Simulation summary

Calculations on the previously adsorbate-free (110) face of rutile-structure SnO2 loaded with 0.8 HBr per square nanometer (1.29 nm² cell) with r2SCAN+rVV10 (remark: from a provisional projection; sensitive to the slab's thickness) yield a ⟨ICOHP⟩ of Br–Sn bonds, added Br bound to 1 Sn of -4.70 eV and a mean ICOBI per Br–Sn bond, added Br with 1 Sn neighbours of 0.70.